## sapphire (Al2O3), Be on the Al site (BeAl), defect charge +3, Be in a relaxed off-site position, scattering by free carriers excluded, 1e20 defects per cm³
PBEsol (partly with r2SCAN force constants) + T-matrix and Boltzmann transport results
remark: the same calculation in r2SCAN missed its lab check on dopants that give free carriers
average phonon-defect scattering rate at 2 THz due to the mass difference only: 0.034 ns⁻¹
average phonon-defect scattering rate at 3 THz due to the mass difference only: 0.17 ns⁻¹
average phonon-defect scattering rate at 4 THz due to the mass difference only: 0.56 ns⁻¹
average phonon-defect scattering rate at 6 THz due to the mass difference only: 3.3 ns⁻¹
average phonon-defect scattering rate at 8 THz due to the mass difference only: 15 ns⁻¹
average phonon-defect scattering rate at 12 THz due to the mass difference only: 23 ns⁻¹

## gaseous SbO⁻, triplet, anion of: antimony monoxide
ωB97X-D3(BJ) results
Sb–O separation: 1.863 Å

## the reaction HCl* + O* → OH* + Cl* on Al/Co-terminated CoAl(110)
harmonic transition-state theory on rev-vdW-DF2 results
remark: this method missed its lab check on barriers
base-10 logarithm of the per-site forward rate constant in s⁻¹ at 200 °C and unit coverages: 11.9
base-10 logarithm of the per-site forward rate constant in s⁻¹ at 300 °C and unit coverages: 11.9
base-10 logarithm of the per-site forward rate constant in s⁻¹ at 400 °C and unit coverages: 11.9
lg(k_rev/s⁻¹) at 300 °C, site-normalised, unit coverages: 2.3

## clean Mo(110) surface, C atom (in C12H11Mo; bonded to 2 C, and to 3 Mo of the surface) of reacted Mo(C6H6)2 (split into C12H11Mo (on Mo) and H (on Mo)), adsorption density 0.89 nm⁻²
PBEsol ΔSCF on r2SCAN+rVV10 geometries results
remark: not checked against measurements; other products may be lower
core-level C 1s binding-energy shift (relative to C bonded to H, 2 C and Mo in gaseous Mo(C6H6)2, after adding the adsorbate-free surface's work function): -1.55 eV

## initially bare Al(111), after adsorbing 4.8 S per nm², 0.83 nm² cell
r2SCAN+rVV10 results
mean Bader charge before modification of surface Al bonded to 1 S of the added atoms: 0.01 e
mean QTAIM (Bader) atomic charge of surface Al in the modified surface, 1 added S attached: 0.54 e
mean d(Al–Al) of intact back bonds, pre-modification, surface Al receiving 1 added S: 2.833 Å
mean interatomic distance along intact Al–Al back bonds in the modified surface, for surface Al binding 1 added S: 2.820 Å

## Mo/N-terminated β-Mo2N(001) with adsorbed Mo(NH)I3
rev-vdW-DF2 results
remark: the program warned about an electronic state; some starts fell apart, so it may be short-lived
Bader charge on the adsorbate (net): -1.09 e
work-function difference between the surface with and without the adsorbate, one adsorbate per 1.08 nm²: 0.02 eV
maximum harmonic vibrational wavenumber of the adsorbate: 3346 cm-1

## electron-attachment-induced cleavage of vapor-phase AsOCl2 into neutral AsOCl and the atomic chlorine anion
ωB97M-V//ωB97X-D3(BJ) results
remark: not checked against measurements
thermochemical reaction threshold ΔE(0 K): -2.33 eV

## fcc Rh(310) slab with a clean, flat surface, primitive 2D unit cell of the surface
LAK + Boltzmann transport results
remark: the same calculation in r2SCAN missed its lab check
1 - p (0 for a specular surface): 0.843
thickness-normalized surface resistivity contribution, Δρ·t per surface, thick film, current-direction average: 5.39 μΩ cm nm
dρ/d(1/t) per surface in the thick-film limit, J ∥ [001]: 5.44 μΩ cm nm
dρ/d(1/t) per surface in the thick-film limit, J ∥ [1-30]: 5.33 μΩ cm nm
non-specularity 1 − p of electron scattering, unrelaxed geometry (0 if specular): 0.829
dρ/d(1/t) per surface in the thick-film limit for specularity parameter p = 0: 6.39 μΩ cm nm

## the reaction RhCl2* + H* → RhCl* + HCl* on Al/Rh-terminated RhAl(110)
optB88-vdW//rev-vdW-DF2 results
remark: the same calculation in rev-vdW-DF2 missed its lab check; only an estimate, as no saddle converged
activation barrier with respect to the separately adsorbed reactants: 1.64 eV

## GaAs(100)-(2×2), ending in As dimers with one H each, etch step *AsH + HBr(g) → Br (on 2 Ga) + *AsH-H (HBr splitting its H-Br bond), periodic surface cell, 1.28 nm² in area
ωB97M-V//r2SCAN+rVV10 results
remark: not checked against measurements
energy barrier from the adsorbed state: 0.93 eV
ΔETS (relative to the separated reactants): 0.60 eV
barrier height for the reverse reaction: 1.51 eV
max_(i<j) (Ej − Ei) along the reaction path: 0.93 eV

## amorphous SiO2 with 4.1×10¹⁴ OH/cm², reaction O-H* + Ru(EtCp)(NC4H4) → O-Ru(NC4H4)* + EtCpH (Ru(EtCp)(NC4H4) = (ethylcyclopentadienyl)(pyrrolyl)ruthenium), 1.45 nm² of surface per supercell
HSE06-D3(BJ)//r2SCAN+rVV10 results
remark: not checked against measurements; one patch of a glass that a learned potential made; the reference surface relaxed to a lower form; the slab has a lower form
energy of the adsorbed products relative to the separated reactants: 0.28 eV
net reaction energy with reactants and products at infinite separation: 2.27 eV
ΔEr for non-interacting reactants going to non-interacting products, with the surface annealed: 1.75 eV
E_des of the gaseous product: 1.99 eV

## CHCHC(O)CHCCHC* + O* -> CCHC(O)CHCCHC* + OH* on Ru (0001)
rev-vdW-DF2 results
remark: this method missed its lab check
activation barrier with respect to the separately adsorbed reactants: 1.44 eV

## a free-standing (011) film of 6 cation layers cut from polar orthorhombic (Pca21) HfO2, polar axis c, bare
HSE06 on r2SCAN+rVV10 geometries results
remark: not checked against measurements; it may have no barrier to the lower form; only metastable; the k-mesh can miss a band edge
electron affinity from the bulk CBM at the positive polar surface: 0.51 eV
electron affinity χ of the negatively poled surface, referenced to the bulk conduction band minimum: 1.91 eV

## gas-phase dissociative ionization e⁻ + InBr3(NCMe) → InBr2(NCMe)⁺ + Br + 2 e⁻, NCMe: acetonitrile
ωB97M-V//ωB97X-D3(BJ) results
remark: not checked against measurements
thermochemical reaction threshold ΔE(0 K): 9.86 eV

## the aqueous equilibrium [Al(C6H4O2)(H2O)4]⁺ ⇌ [Al(C6H4O2)(OH)(H2O)3] + H⁺, ligand, in any protonation state: catecholate
PBE0-D3(BJ)/SMD//B3LYP-D4 with 12 explicit outer waters results
remark: the same calculation in ωB97M-V/SMD missed its lab check; the method's mean absolute error on like measurements is 2.2 log units
negative base-10 logarithm of the acid dissociation constant at 25 °C: 3.9

## asymmetric 40.5° grain boundary (5 -14 3)/(-5 -13 6) (Σ23) in fcc Ag
RPBE results
remark: not checked against measurements
grain-boundary energy γGB: 0.47 J/m^2

## SiGe (F-43m) at a substitutional Bi doping level of 8.7×10²⁰ cm⁻³ (Si-site dopant fraction x = 3.7%), ordered alloy, neutral dopants in a periodic supercell, undoped r2SCAN lattice parameters, without SOC
HSE06 on r2SCAN geometries results
remark: not checked against measurements; the Fermi level is uncertain
Fermi level relative to the conduction band minimum: 0.276 eV

## product complex of the gas-phase silylation MoO2(acac)2 + SiH4 → MoO2(SiH3)(acac) + Hacac, singlet; Hacac: acetylacetone (enol), acac: acetylacetonate
PW6B95-D3(BJ)//ωB97X-D3(BJ) results
remark: not checked against measurements
H(298 K) − ΣH(free reactants, 298 K): 44.2 kJ/mol

## clean Si(001)-2×1, with its top layer of Ge, reaction P (adatom) + Ge (top layer) → P (top layer) + Ge (adatom) (an adatom's exchange into the top layer), 2.36 nm² cell
transition-state theory on RPBE//r2SCAN+rVV10 results
remark: not checked against measurements
log10[k(400 °C)/s⁻¹]: 8.3
log10[k(600 °C)/s⁻¹]: 9.3
log10[k(800 °C)/s⁻¹]: 10.0
log10[k(1000 °C)/s⁻¹]: 10.5

## gas-phase dissociative ionization e⁻ + Sb(vinyl) → Sb + C2H3⁺ + 2 e⁻
r2SCAN-D4//ωB97X-D3(BJ) results
remark: not checked against measurements
thermochemical reaction threshold ΔE(0 K): 11.16 eV

## single F atom adsorbed on Cu(111)
GGA-PBEsol results
remark: the same calculation in r2SCAN+rVV10 missed its lab check on barriers
minimum activation energy for surface diffusion by hopping: 0.099 eV

## amorphous In-Zn oxide (In:Zn = 1:1), In atom (bonded to 6 O at 2.05 to 2.26 Å), defect-free, quenched sample 4
HSE06 on r2SCAN geometries results
remark: such values missed their lab check, which had only other elements; a learned potential made the glass
indium-115 quadrupolar coupling C_Q: -200 MHz

## amorphous SiO2 with one OH group to six Si (modelled as Si36O75H6), one CO2 molecule, at one cell's lowest site, centred 3.02 Å from the nearest atom of the undisturbed glass, closest contact O to O 2.99 Å
PBE0-D3(BJ) on r2SCAN+rVV10 geometries results
remark: not checked against measurements; the glass is a bond-switching model
ΔE_sol (free gas → dissolved state, negative if exothermic): -0.46 eV

## Si-H bond cleavage in Si(SiH3)F2-H (Si cluster model) by aqueous F⁻, 3 extra explicit H2O, [etchant] = 1 M, associative alternative to the lowest pathway found
r2SCAN-D4/SMD//B3LYP-D4 results
remark: this method missed its lab check
overall free-energy barrier ΔG‡ (25 °C, largest climb from the reactants or any earlier minimum): 82.6 kJ/mol